Within PBE, W3B (space group Pnma) is found to have a formation energy per atom of -0.12 eV per atom.